Task: estimate the DFT (r2SCAN) result for a neutral Pd vacancy (5-fold site) in LaPd2GaGe [P4/nmm, #129] (30-atom cell, from the pure elements).
Answer: defect formation enthalpy ΔH_f 1.95 eV